DFT results

formula, symmetry, system, method, result
monoclinic Zn2CdHgTe4, #8, -, DFT-PBE, hole mass (harmonic mean over directions) 0.111 m_e
w-AlN, -, -0.8% uniaxial strain along [11-20], PBE+D3(BJ), "hole mass (harmonic mean over directions) 0.623 m_e; energy relative to the unstrained cell 0.643 meV/atom; uniaxial stress, positive in tension -2.497 GPa"
monoclinic Sc2Al3B3N8, #6, -, DFT (LDA), hole mass (harmonic mean over directions) 1.358 m_e
tetragonal Ge2ZrTiO6, #107, -, r2SCAN+rVV10, hole mass (harmonic mean over directions) 0.655 m_e